Computed values

ScTi2Cr3 in P4/mmm, +2.4% biaxial strain in the (001) plane
functional: PBEsol+DMFT
maximum long-time d-shell magnetic moment in the paramagnetic phase: 2.799 Bohr magnetons
largest instantaneous d-shell moment m<sub>inst</sub>: 3.218 Bohr magnetons

Fe<sub>6</sub>CN<sub>2</sub> in P-31m, no. 162
functional: PBEsol+DMFT
maximum long-time d-shell magnetic moment in the paramagnetic phase: 0.994 Bohr magnetons
largest instantaneous d-shell moment m<sub>inst</sub>: 2.032 Bohr magnetons
effective mass enhancement: 2.493

Li2Nb2Se3S in P3m1
functional: PBEsol+DMFT
maximum long-time d-shell magnetic moment in the paramagnetic phase: 0.063 Bohr magnetons
largest instantaneous d-shell moment m<sub>inst</sub>: 1.682 Bohr magnetons

W<sub>2</sub>VSnS<sub>8</sub> (tungsten vanadium tin sulfide) in Imm2, no. 44, -2.25% biaxial strain in the (010) plane, other dimensions held
functional: PBEsol+DMFT
maximum long-time d-shell magnetic moment in the paramagnetic phase: 0.952 Bohr magnetons
largest instantaneous d-shell moment m<sub>inst</sub>: 1.942 Bohr magnetons
effective mass enhancement: 2.095

MnInGe (manganese indium germanide) in I4mm, no. 107
functional: PBEsol+DMFT
maximum long-time d-shell magnetic moment in the paramagnetic phase: 2.942 Bohr magnetons
largest instantaneous d-shell moment m<sub>inst</sub>: 3.235 Bohr magnetons

CrAl2S4 in P-1
functional: PBEsol+DMFT
maximum long-time d-shell magnetic moment in the paramagnetic phase: 3.861 Bohr magnetons
largest instantaneous d-shell moment m<sub>inst</sub>: 3.961 Bohr magnetons

BaCoCu2 in R-3m
functional: PBEsol+DMFT
maximum long-time d-shell magnetic moment in the paramagnetic phase: 1.161 Bohr magnetons
largest instantaneous d-shell moment m<sub>inst</sub>: 1.626 Bohr magnetons
effective mass enhancement: 3.435

Mn<sub>4</sub>P<sub>3</sub> (manganese phosphide) in C2/m, no. 12, at 6 GPa
functional: PBEsol+DMFT
maximum long-time d-shell magnetic moment in the paramagnetic phase: 1.984 Bohr magnetons
largest instantaneous d-shell moment m<sub>inst</sub>: 2.604 Bohr magnetons

NiRhF6 in R-3
functional: PBEsol+DMFT
maximum long-time d-shell magnetic moment in the paramagnetic phase: 1.891 Bohr magnetons
largest instantaneous d-shell moment m<sub>inst</sub>: 1.920 Bohr magnetons

TiMnIrNi intermetallic in P4<sub>2</sub>/mmc, no. 131
functional: PBEsol+DMFT
maximum long-time d-shell magnetic moment in the paramagnetic phase: 3.232 Bohr magnetons
largest instantaneous d-shell moment m<sub>inst</sub>: 3.465 Bohr magnetons

FeCo<sub>3</sub>Ni<sub>3</sub> intermetallic in P6<sub>3</sub>/m, no. 176, -3.6% biaxial strain in the (0001) plane
functional: PBEsol+DMFT
maximum long-time d-shell magnetic moment in the paramagnetic phase: 2.087 Bohr magnetons
largest instantaneous d-shell moment m<sub>inst</sub>: 2.493 Bohr magnetons

CaCo3CuB in P6/mmm, -1.5% biaxial strain in the (0001) plane
functional: PBEsol+DMFT
maximum long-time d-shell magnetic moment in the paramagnetic phase: 0.496 Bohr magnetons
largest instantaneous d-shell moment m<sub>inst</sub>: 1.455 Bohr magnetons
effective mass enhancement: 1.921

Ba<sub>3</sub>Ta<sub>2</sub>CrO<sub>9</sub> (barium tantalum chromium oxide) in P-3m1, no. 164, -2% uniaxial strain along [0001]
functional: PBEsol+DMFT
maximum long-time d-shell magnetic moment in the paramagnetic phase: 2.772 Bohr magnetons
largest instantaneous d-shell moment m<sub>inst</sub>: 2.933 Bohr magnetons

MnSnSb2O8 in Cmmm
functional: PBEsol+DMFT
remark: not the ground state
maximum long-time d-shell magnetic moment in the paramagnetic phase: 4.806 Bohr magnetons
largest instantaneous d-shell moment m<sub>inst</sub>: 4.826 Bohr magnetons

Ti<sub>2</sub>WHf<sub>3</sub> intermetallic in P4/mmm, no. 123
functional: PBEsol+DMFT
maximum long-time d-shell magnetic moment in the paramagnetic phase: 0.452 Bohr magnetons
largest instantaneous d-shell moment m<sub>inst</sub>: 1.696 Bohr magnetons
effective mass enhancement: 1.196

CaCo<sub>2</sub>Pb<sub>2</sub> intermetallic in I4/mmm, no. 139
functional: PBEsol+DMFT
maximum long-time d-shell magnetic moment in the paramagnetic phase: 0.333 Bohr magnetons
largest instantaneous d-shell moment m<sub>inst</sub>: 1.464 Bohr magnetons
effective mass enhancement: 1.575

inverse spinel MgFe<sub>2</sub>O<sub>4</sub> in Imma, no. 74
functional: PBEsol+DMFT
maximum long-time d-shell magnetic moment in the paramagnetic phase: 4.706 Bohr magnetons
largest instantaneous d-shell moment m<sub>inst</sub>: 4.733 Bohr magnetons

TaPt<sub>2</sub>Ni intermetallic in Pmmn, no. 59
functional: PBEsol+DMFT
maximum long-time d-shell magnetic moment in the paramagnetic phase: 0.115 Bohr magnetons
largest instantaneous d-shell moment m<sub>inst</sub>: 1.018 Bohr magnetons
effective mass enhancement: 1.249

LaV<sub>2</sub>Si<sub>2</sub>C in P4/mmm, no. 123
functional: PBEsol+DMFT
maximum long-time d-shell magnetic moment in the paramagnetic phase: 0.352 Bohr magnetons
largest instantaneous d-shell moment m<sub>inst</sub>: 1.826 Bohr magnetons
effective mass enhancement: 1.364

Cr<sub>3</sub>Fe<sub>5</sub> intermetallic in Cmmm, no. 65
functional: PBEsol+DMFT
maximum long-time d-shell magnetic moment in the paramagnetic phase: 0.555 Bohr magnetons
largest instantaneous d-shell moment m<sub>inst</sub>: 2.007 Bohr magnetons
effective mass enhancement: 1.681

MgNi<sub>2</sub>B<sub>2</sub> (magnesium nickel boride) in I4/mmm, no. 139
functional: PBEsol+DMFT
maximum long-time d-shell magnetic moment in the paramagnetic phase: 0.052 Bohr magnetons
largest instantaneous d-shell moment m<sub>inst</sub>: 1.025 Bohr magnetons
effective mass enhancement: 1.163

CoCuAs (cobalt copper arsenide) in P4/nmm, no. 129
functional: PBEsol+DMFT
maximum long-time d-shell magnetic moment in the paramagnetic phase: 0.248 Bohr magnetons
largest instantaneous d-shell moment m<sub>inst</sub>: 1.405 Bohr magnetons
effective mass enhancement: 1.353

CrTi<sub>2</sub>HfC<sub>2</sub>N<sub>2</sub> in Cm, no. 8, Cm order with 54% unlike pairs
functional: PBEsol+DMFT
maximum long-time d-shell magnetic moment in the paramagnetic phase: 2.067 Bohr magnetons
largest instantaneous d-shell moment m<sub>inst</sub>: 2.618 Bohr magnetons

FeAu<sub>2</sub>In intermetallic in Pmmm, no. 47, +3% uniaxial strain along [100]
functional: PBEsol+DMFT
maximum long-time d-shell magnetic moment in the paramagnetic phase: 2.463 Bohr magnetons
largest instantaneous d-shell moment m<sub>inst</sub>: 2.656 Bohr magnetons